Computed values

We ran r2SCAN meta-GGA on the (111) surface of fluorite-type cobalt disilicide (film 15.3 angstroms in thickness) and found that its N(E) within ~0.2 eV of E_F is 0.441 states/eV per atom.
We ran DFT (PBEsol) on the (0001) surface of VGaSb (P3112) (4.6 Å film) and found that its N(E) within ~0.2 eV of E_F is 0.566 states/eV per atom and its maximum spin magnetic moment on a single atom is 0.000 μB.
We ran DFT (PBE) on a slab cut parallel to the (111) plane of NbCd3 intermetallic (thickness ~12 Å, Pb replacing the outermost Cd atoms) and found that its N(E) within ~0.2 eV of E_F is 0.621 states/eV per atom.
We ran r2SCAN+rVV10 on a sheet of Ca2FeO3Cl (P4/nmm) (1 layer) and found that its N(E) within ~0.2 eV of E_F is 0.115 states/eV per atom, its spin polarization near E_F is -43.60 % and its maximum spin magnetic moment on a single atom is 3.889 μB.